{"compound": "rhombohedral ordered Cd0.2Zn0.8S", "space_group": "R3m, rhombohedral", "system": "+1.8% shear strain between [0001] and [11-20]", "method": "GGA-PBEsol", "remark": "without LO-TO splitting", "top optical phonon [cm⁻¹]": 343}
{"compound": "L12 Pt3Ag", "space_group": "Pm-3m", "system": "+1.6% biaxial strain in the (001) plane", "method": "EAM (force field)", "remark": "without LO-TO splitting", "top optical phonon [cm⁻¹]": 185}
{"compound": "Na2HgSiS4", "space_group": "I-42m", "system": "-1.5% uniaxial strain along [110]", "method": "HISS", "remark": "without LO-TO splitting", "top optical phonon [cm⁻¹]": 560}
{"compound": "monoclinic ordered MgSnP1.5As0.5", "space_group": "C2, monoclinic", "system": "+0.75% biaxial strain in the (001) plane", "method": "HSE06", "remark": "without LO-TO splitting", "top optical phonon [cm⁻¹]": 356}
{"compound": "cubic Laves phase Cr2Nb", "system": "-1.6% uniaxial strain along [001]", "method": "r²SCAN", "remark": "without LO-TO splitting", "top optical phonon [cm⁻¹]": 410}
{"compound": "tetragonal P2PbSi", "space_group": "I-42d, tetragonal", "method": "HSE06", "remark": "without LO-TO splitting", "top optical phonon [cm⁻¹]": 505}
{"compound": "tetragonal GaTaTiZn", "space_group": "I-4m2, tetragonal", "method": "GGA-PBEsol", "remark": "without LO-TO splitting", "top optical phonon [cm⁻¹]": 271}
{"compound": "orthorhombic Au6GaHf3Zn2", "space_group": "Immm, orthorhombic", "method": "MACE-MPA-0 (machine-learned potential)", "remark": "without LO-TO splitting", "top optical phonon [cm⁻¹]": 149}
{"compound": "trigonal CdPb5Se3Te3", "space_group": "P3m1, trigonal", "method": "r²SCAN", "remark": "without LO-TO splitting", "top optical phonon [cm⁻¹]": 142}
{"compound": "rhombohedral Hf3N8Si3", "space_group": "R-3m, rhombohedral", "method": "HISS+SOC", "remark": "without LO-TO splitting", "top optical phonon [cm⁻¹]": 961}
{"compound": "tetragonal AgSn3", "space_group": "P4/mmm, tetragonal", "method": "GGA-PBEsol", "remark": "without LO-TO splitting", "top optical phonon [cm⁻¹]": 107}
{"compound": "YPdIn", "space_group": "P-62m", "method": "HSE06", "remark": "without LO-TO splitting", "top optical phonon [cm⁻¹]": 175}